SiGe (space group F-43m) doped with 7.3×10²⁰ cm⁻³ In occupying 3.12% of the Ge sublattice (ordered alloy, periodic array of neutral dopants, at the undoped r2SCAN lattice) was studied in r²SCAN (remark: not checked against measurements), where its mean Δa/a0 (free cell) equals 0.262 %, its solute lattice expansion coefficient (linear strain per solute number density) equals 3.58 Å3 and its calculated ΔEg from dopant-induced strain only equals 0.012 eV.